Computed values

NiPt (R$\bar{3}$m, no. 166), (11$\bar{2}$0) facet, 5.4 Å film / DFT (LDA) / net magnetic moment μ: 0.57 μ_B/atom
ZrCl (R-3m), sheet, 1 layer / PBE+D3(BJ) / vacuum work function: 3.83 eV
delafossite CuRhO$_{2}$, (10$\bar{1}$0) facet, 3.6 Å film / PW91 / vacuum work function: 5.52 eV
MoPBr (P6$_{3}$mc, no. 186) / r2SCAN+D3(BJ)-ATM / V/N: 19.2 Å³ per atom
NbWC2 (P4/mmm) / PET-MAD-S 1.6 (machine-learned potential) / formation energy from the elements: -0.21 eV/atom
rock-salt NaI, (110) facet, 11.3 Å film / DFT-PBEsol / surface energy: 0.23 J m-2
Al4P3As (R3m) / DFT-PBE / lattice constant a: 3.932 angstrom / lattice constant c: 38.53 angstrom
ordered BiSbSe$_{0.5}$S$_{0.5}$Te$_{2}$ (Cm, no. 8) / GLLB-SC / electron effective mass: 0.17 m_0